Computed values

Formula, Case, Theory, Distance from B to the nearest Ta [Å]
B in place of one Ta atom 3.7 Å below the N-terminated ε-TaN(10-11) surface, B relaxes off the site, rev-vdW-DF2, 2.30